{"compound": "TS2 (Si–N bond cleavage, SiCN model cluster Si(OH)3-NHCH3, aqueous F⁻ etchant)", "system": "3 further explicit waters, etchant at 1 mol/L, associative path; at this point: H transfer", "method": "B3LYP-D4/C-PCM", "distance between the central Si and the leaving N [Å]": 1.850, "magnitude of the imaginary frequency ν‡ [1/cm]": 895}
{"compound": "second intermediate minimum on the reaction path for Si–N bond rupture by H2O with H3PO4 assistance in the water-solvated SiN_x model cluster Si(NH2)3-NHSi(OH)3", "system": "3 further explicit waters, etchant at 1 mol/L, associative path; at this point: adduct", "method": "B3LYP-D4/C-PCM", "distance between the central Si and the leaving N [Å]": 1.726, "new Si–O bond length [Å]": 1.736, "angle θ between the newly formed bond and the bond to the leaving group (LG) [degrees]": 91}
{"compound": "the first intermediate in the aqueous cleavage of the Si-N bond of SiF3-NHSiH3 (a cluster model of silicon nitride) by HF with H3PO4", "system": "3 further explicit waters, etchant at 1 mol/L, its parts already together, associative path; at this point: adduct", "method": "B3LYP-D4/C-PCM", "distance between the central Si and the leaving N [Å]": 1.740}
{"compound": "first transition state in the aqueous cleavage of the Si-N bond of Si(NHSiH3)(OSiH3)(OH)-NHSiH3 (a cluster model of silicon oxynitride) by HF with H3O⁺", "system": "3 further explicit waters, etchant at 1 mol/L, its parts already together, associative path; at this point: Si-F forms and H transfer", "method": "B3LYP-D4/C-PCM", "distance between the central Si and the leaving N [Å]": 1.865, "magnitude of the imaginary frequency ν‡ [1/cm]": 74, "forming Si–F bond distance [Å]": 2.583, "angle between the incoming and leaving groups at the reaction center [degrees]": 173}
{"compound": "the sixth transition state in the aqueous cleavage of the Si-N bond of Si(NH2)3-NHSiH3 (a cluster model of silicon nitride) by water (helped by H3PO4)", "system": "3 further explicit waters, etchant at 1 mol/L, associative path; at this point: Si-N breaks", "method": "B3LYP-D4/C-PCM", "distance between the central Si and the leaving N [Å]": 2.662, "magnitude of the imaginary frequency ν‡ [1/cm]": 116}
{"compound": "second intermediate minimum on the reaction path for Si–N bond rupture by H2O with H2SO4 assistance in the water-solvated SiN_x model cluster Si(NH2)3-NHSiH3", "system": "3 further explicit waters, etchant at 1 mol/L, its parts already together, associative path; at this point: adduct", "method": "B3LYP-D4/C-PCM", "distance between the central Si and the leaving N [Å]": 1.732, "new Si–O bond length [Å]": 1.667, "angle θ between the newly formed bond and the bond to the leaving group (LG) [degrees]": 119}
{"compound": "transition state of the gas-phase reaction Ru(cyclo[CHCHCHCHN])(EtCp) + SiH(NH2)3 → RuH(EtCp) + Si(NH2)3(cyclo[NCHCHCHCH])", "system": "singlet path; second reactant: a molecular model of a hydride on nitride; surface modeled: silicon nitride", "method": "ωB97X-D3(BJ)", "remark": "another of the model's groups binds in the highest saddle, which may lie too low", "forming Si–N bond length [Å]": 1.93, "Mayer bond order of the forming Si-N bond": 0.71}
{"compound": "fifth transition state in the aqueous cleavage of the Si-N bond of SiH2(NH2)-NHSiH3 (a cluster model of hydrogen-rich nitride or polysilazane) by F⁻", "system": "3 further explicit waters, etchant at 1 mol/L, associative path; at this point: Si-N breaks", "method": "B3LYP-D4/C-PCM", "distance between the central Si and the leaving N [Å]": 2.449, "magnitude of the imaginary frequency ν‡ [1/cm]": 90}
{"compound": "third transition state in the aqueous cleavage of the Si-N bond of Si(NH2)F2-NH2 (a cluster model of silicon nitride) by F⁻", "system": "3 further explicit waters, etchant at 1 mol/L, associative path; at this point: 2 H transfers", "method": "B3LYP-D4/C-PCM", "distance between the central Si and the leaving N [Å]": 1.791, "magnitude of the imaginary frequency ν‡ [1/cm]": 601}
{"compound": "first intermediate (INT1) in the aqueous reaction of HF with Si(NH2)3-NHSiF3 (silicon nitride cluster model, Si-N scission)", "system": "3 further explicit waters, etchant at 1 mol/L, associative path; at this point: adduct", "method": "B3LYP-D4/C-PCM", "distance between the central Si and the leaving N [Å]": 1.764, "new Si–F bond length [Å]": 1.734, "angle θ between the newly formed bond and the bond to the leaving group (LG) [degrees]": 88}
{"compound": "third transition state for H3PO4-assisted hydrolysis of the Si–N bond in the silicon nitride cluster model Si(NHSiH3)3-NH2 in aqueous solution", "system": "3 further explicit waters, etchant at 1 mol/L, associative path; at this point: Si-O forms", "method": "B3LYP-D4/C-PCM", "distance between the central Si and the leaving N [Å]": 1.982, "magnitude of the imaginary frequency ν‡ [1/cm]": 66, "forming Si–O bond distance [Å]": 3.001, "angle between the incoming and leaving groups at the reaction center [degrees]": 89}
{"compound": "the first intermediate in the aqueous cleavage of the Si-N bond of Si(NH2)3-NHSi(CH3)3 (a cluster model of SiCN) by water (helped by H3PO4)", "system": "3 further explicit waters, etchant at 1 mol/L, associative path; at this point: adduct", "method": "B3LYP-D4/C-PCM", "distance between the central Si and the leaving N [Å]": 1.761, "new Si–O bond length [Å]": 1.928, "angle θ between the newly formed bond and the bond to the leaving group (LG) [degrees]": 90}
{"compound": "the first intermediate in the aqueous cleavage of the Si-N bond of Si(NHSiH3)(OH)2-NHSiH3 (a cluster model of silicon nitride) by HF", "system": "3 further explicit waters, etchant at 1 mol/L, associative path; at this point: adduct", "method": "B3LYP-D4/C-PCM", "distance between the central Si and the leaving N [Å]": 1.723, "new Si–F bond length [Å]": 1.718, "angle θ between the newly formed bond and the bond to the leaving group (LG) [degrees]": 92}
{"compound": "intermediate in the aqueous cleavage of the Si-N bond of Si(NHSiH3)3-NH2 (a cluster model of silicon nitride) by HF2⁻", "system": "3 further explicit waters, etchant at 1 mol/L, associative path; at this point: adduct", "method": "B3LYP-D4/C-PCM", "distance between the central Si and the leaving N [Å]": 1.980, "new Si–F bond length [Å]": 1.753, "angle θ between the newly formed bond and the bond to the leaving group (LG) [degrees]": 180}
{"compound": "fourth transition state in the aqueous cleavage of the Si-N bond of Si(CH3)(NH2)2-NHSiH3 (a cluster model of SiCN) by water (helped by H3PO4)", "system": "3 further explicit waters, etchant at 1 mol/L, associative path; at this point: Si-N breaks", "method": "B3LYP-D4/C-PCM", "distance between the central Si and the leaving N [Å]": 2.835, "magnitude of the imaginary frequency ν‡ [1/cm]": 52}
{"compound": "intermediate in the aqueous cleavage of the Si-N bond of Si(NH2)3-N(SiH3)2 (a cluster model of silicon nitride) by HF2⁻", "system": "3 further explicit waters, etchant at 1 mol/L, associative path; at this point: adduct", "method": "B3LYP-D4/C-PCM", "distance between the central Si and the leaving N [Å]": 1.777, "new Si–F bond length [Å]": 1.723, "angle θ between the newly formed bond and the bond to the leaving group (LG) [degrees]": 96}
{"compound": "protolytic elimination of H2 from SiHCl3 + (CH3)2NNH2 to form SiCl3NHN(CH3)2 in the gas phase", "method": "ωB97X-D3(BJ)", "Si-N distance (new bond, first product) [Å]": 1.68, "MBO of the newly formed Si–N bond in product 1": 1.29, "Hirshfeld charge of Si in the first product [e]": 0.37, "d(H–H) of the new bond in the second product [Å]": 0.76, "Mayer bond order between the two newly bonded H atoms of the second product": 1.00}
{"compound": "gaseous Si(NH2)(NMe2)", "system": "name: amido(dimethylamido)silicon", "method": "ωB97X-D3(BJ)", "Si(center)–N(ligand) distance [Å]": 1.722, "N-Si-N bond angle [degrees]": 103}
{"compound": "third intermediate in the aqueous cleavage of the Si-N bond of Si(NH2)3-NHSi(OH)3 (a cluster model of silicon nitride) by water", "system": "3 further explicit waters, in pure water, associative path; at this point: adduct", "method": "B3LYP-D4/C-PCM", "distance between the central Si and the leaving N [Å]": 1.942, "new Si–O bond length [Å]": 1.646, "angle θ between the newly formed bond and the bond to the leaving group (LG) [degrees]": 92}
{"compound": "second intermediate in the aqueous cleavage of the Si-N bond of SiF3-N(SiH3)2 (a cluster model of silicon nitride) by HO2⁻ (keeping its O-O bond)", "system": "3 further explicit waters, etchant at 1 mol/L, associative path; at this point: adduct", "method": "B3LYP-D4/C-PCM", "distance between the central Si and the leaving N [Å]": 1.802}
{"compound": "sixth intermediate in the aqueous cleavage of the Si-N bond of Si(NH2)2(OH)-NHSiH3 (a cluster model of silicon nitride) by water (helped by acetic acid)", "system": "3 further explicit waters, etchant at 1 mol/L, associative path; at this point: adduct", "method": "B3LYP-D4/C-PCM", "distance between the central Si and the leaving N [Å]": 1.996}
{"compound": "third transition state in the aqueous cleavage of the Si-N bond of Si(NH2)(OH)2-NHSiH3 (a cluster model of silicon nitride) by water", "system": "3 further explicit waters, in pure water, associative path; at this point: H transfer", "method": "B3LYP-D4/C-PCM", "distance between the central Si and the leaving N [Å]": 2.021, "magnitude of the imaginary frequency ν‡ [1/cm]": 608}
{"compound": "second activated complex formed when an aqueous OH⁻ ion cleaves the silicon–nitrogen bond of the SiCN model compound Si(OH)3-N(CH3)2", "system": "3 further explicit waters, etchant at 1 mol/L, associative path; at this point: Si-N breaks", "method": "B3LYP-D4/C-PCM", "distance between the central Si and the leaving N [Å]": 2.432, "magnitude of the imaginary frequency ν‡ [1/cm]": 138}
{"compound": "second transition state in the aqueous cleavage of the Si-N bond of Si(OSiH3)(NH2)2-NHSiH3 (a cluster model of silicon oxynitride) by H3PO4", "system": "3 further explicit waters, etchant at 1 mol/L, associative path; at this point: H transfer", "method": "B3LYP-D4/C-PCM", "distance between the central Si and the leaving N [Å]": 1.734, "magnitude of the imaginary frequency ν‡ [1/cm]": 331}